When Fe3NiSi (R3m) is calculated with DFT-r2SCAN, the largest local moment is 2.94 Bohr magnetons, the magnetization is 1.66 T, the magnitude of the spin polarisation P at the Fermi energy is 1 % and the magnetic energy difference ΔE = E_other − EFM (lowest-energy other order) is 26 meV per magnetic atom. We ran DFT-r2SCAN on FeNi7 (P4/mmm) and found that its largest local moment is 3.12 Bohr magnetons, its magnetization is 1.09 T, its magnitude of the spin polarisation P at the Fermi energy is 72 % and its magnetic energy difference ΔE = E_other − EFM (lowest-energy other order) is 34 meV per magnetic atom. We ran DFT-r2SCAN on Ti2FeRu3Rh2B2 (P2/m) and found that its largest local moment is 3.32 Bohr magnetons, its magnetization is 0.03 T, its magnitude of the spin polarisation P at the Fermi energy is 6 % and its magnetic energy difference ΔE = E_other − EFM (lowest-energy other order) is -26 meV per magnetic atom. Measurements on Ti2FeRu3Rh2B2 (P4/mbm) find a saturation moment per atom of 0.17 μB (5 K, at 7 T). When BaCrF5 (P2_12_12_1) is calculated with r²SCAN+U, the largest local moment is 2.38 Bohr magnetons, the magnetization is 0.00 T and the magnetic energy difference ΔE = E_other − EFM (lowest-energy other order) is -1 meV per magnetic atom. We ran r²SCAN+U on Sr6Co3RuO12 (R32) and found that its largest local moment is 2.60 Bohr magnetons, its magnetization is 0.00 T and its magnetic energy difference ΔE = E_other − EFM (lowest-energy other order) is -5 meV per magnetic atom. We ran DFT-HSE06 on LiCdFeF6 (P-31c) (remark: the magnetic order is undecided) and found that its largest local moment is 4.12 Bohr magnetons, its magnetization is 0.00 T and its magnetic energy difference ΔE = E_other − EFM (lowest-energy other order) is -1 meV per magnetic atom. When Fe3Ni12Zn (P4/mmm) is calculated with DFT-r2SCAN, the largest local moment is 3.17 Bohr magnetons, the magnetization is 1.14 T, the magnitude of the spin polarisation P at the Fermi energy is 40 % and the magnetic energy difference ΔE = E_other − EFM (lowest-energy other order) is 11 meV per magnetic atom. We ran r²SCAN+rVV10 on InV4Te8 (C2/m) (remark: the magnetic order is undecided) and found that its largest local moment is 1.95 Bohr magnetons, its magnetization is 0.24 T, its magnitude of the spin polarisation P at the Fermi energy is 64 % and its magnetic energy difference ΔE = E_other − EFM (lowest-energy other order) is 2 meV per magnetic atom.